Calculated properties

the indium antimonide InSb (F4̄3m, #216) ([111] tensile deformation with full transverse and shear relaxation) was studied in r²SCAN, where its Young's modulus E in the linear elastic regime equals 71 GPa.
Cu (Fm3̄m, #225) (compressive loading in the [100] direction, uniaxial stress state) was studied in r²SCAN, where its Young's modulus E in the linear elastic regime equals 83 GPa.